With HSE06, we obtain for a neutral Pt-on-Pd antisite (site 7 of 7) in Pt3Pd13 (Amm2) (32-atom cell, Pt-rich) (remark: doubtful: it includes the strain energy of another functional's geometry) a formation energy of -0.1 eV. With LDA, we obtain for a neutral Sr vacancy in Sr2RhCoSi2 (P-4m2) (24-atom cell, from the pure elements) (remark: doubtful: it includes the strain energy of another functional's geometry) a formation energy of 2.7 eV. With LDA, we obtain for a neutral P vacancy (next to 2 Al and 2 In) in In3Al3P2Sb4 (P1) (24-atom cell, from the pure elements) (remark: doubtful: it includes the strain energy of another functional's geometry) a formation energy of 2.4 eV. With GGA-PBEsol, we obtain for Vac_Sb⁰ in Ca8SrSb6 (No. 148) (30-atom cell, from the pure elements) (remark: doubtful: it relaxed to a cell whose proportions differ from the given one's by over 8%) a formation energy of 3.5 eV.